Computed values

Ba2AuCuAs2 (P-6m2, no. 187), (11-20) surface plane, 11.0 Å film
functional: r2SCAN+D3(BJ)-ATM+SOC
remark: doubtful: it includes the strain energy of another functional's geometry
surface formation energy: 0.8 J m⁻²

Ag6Cu5Al (Amm2, no. 38), B_i (q = 0) defect, 36-atom cell
functional: r2SCAN+D4
DOS within ~0.4 eV of EF: 0.288 states/eV per atom

HfZrBi (Pnma, no. 62), Mg_Bi defect, 1 in 8
functional: SevenNet-l3i5 (machine-learned potential)
ΔE_sub: 1.3 eV

RuCoAl2 (Pmm2, no. 25), Va_Al (q = 0) defect (next to 6 Al, 2 Co and 6 Ru), 24-atom cell, from the pure elements
functional: r²SCAN
formation energy E_f: 4.6 eV

Ti2V2GeSi (P4mm, no. 99)
functional: r²SCAN
cell parameter a: 3.548 Å
lattice parameter c: 6.987 Å

Ag3Te (P63/mmc, no. 194), (0001) surface plane, 9.5 Å film
functional: PBEsol
surface formation energy: 0.6 J m⁻²

PdCo2Ge2 (P4/mbm)
functional: r²SCAN
cell parameter a: 6.825 Å
lattice parameter c: 2.718 Å
ρ: 9.694 g cm⁻³
mean nearest-neighbour (NN) spacing: 2.440 Å
minimum nearest-neighbour distance: 2.406 Å

Y2RuPt3Ga4 (P-4m2, no. 115)
functional: PBEsol
DOS within ~0.4 eV of EF: 0.521 states/eV per atom

Zr10ZnCdPb6 (P-31m)
functional: BEEF-vdW
E_f: -0.2 eV atom⁻¹

Ti4ZnInN2 (P-6m2), B substituting for N, 1 in 8
functional: HSE06
DOS within ~0.4 eV of EF: 0.309 states/eV per atom

SrMgC4 (C2/m, no. 12)
functional: r²SCAN
cell volume per atom: 15 Å3/atom

Sr3Cu2In4 (C2/m, no. 12), (110) surface plane, 17.2 Å film
functional: HSE06
remark: doubtful: it includes the strain energy of another functional's geometry
surface formation energy: 0.7 J m⁻²

FePtPdNi (R3m, no. 160), (11-20) surface plane, 4.0 Å film
functional: PBEsol
mean nearest-neighbour (NN) spacing: 2.480 Å
slab thickness between the outermost nuclei: 2.652 Å
minimum nearest-neighbour distance: 2.271 Å

HfNb2Sb (Cmcm), (001) surface, 3.6 Å film
functional: HSE06
work function φ: 3.5 eV

Ni4AuS8 (F-43m, no. 216), In_Au defect, 1 in 4
functional: TM
remark: doubtful: it includes the strain energy of another functional's geometry
ΔE_sub: -0.8 eV

ordered Sn0.25Ge0.625Si0.125 (Cm, no. 8)
functional: r²SCAN
DOS within ~0.4 eV of EF: 0.042 states/eV per atom

Rb4Cd2PbSn (Amm2, no. 38)
functional: vdW-DF-cx
E_f: -0.2 eV atom⁻¹

Hf6CoP2 (P31m, no. 157), Mo_Hf defect (14-fold site), 1 in 18
functional: LDA
remark: doubtful: it includes the strain energy of another functional's geometry
ΔE_sub: 0.4 eV

RbK2Ag3C6 (C2/m, no. 12)
functional: TM
cell volume per atom: 24 Å3/atom

MgHgZnS3 (P3m1, no. 156), Zn_i (q = 0) defect, 48-atom cell
functional: r²SCAN
calculated largest eigenvalue gap in the neighborhood of the Fermi level: 1.046 eV
calculated energy of the lowest unoccupied state relative to the highest occupied state: 1.046 eV

KAs (P212121, no. 19), (001) surface plane, 5.8 Å film
functional: HISS
calculated direct band gap: 1.491 eV

UAuCu4 (F-43m, no. 216), U_Au (q = 0) defect, 24-atom cell, from the pure elements
functional: r²SCAN
remark: not the ground state; doubtful: it includes the strain energy of another functional's geometry
formation energy E_f: 0.1 eV

RbCl3 (P-1, no. 2), (100) surface plane, 11.0 Å film
functional: r²SCAN
mean nearest-neighbour (NN) spacing: 2.546 Å
slab thickness between the outermost nuclei: 9.669 Å
minimum nearest-neighbour distance: 2.277 Å

YSc2Te4, (001) surface slab, about 13 Å thick (on the ordered crystal's own axes), with S for the outermost Te
functional: HSE12s
calculated band gap Eg: 0.0 eV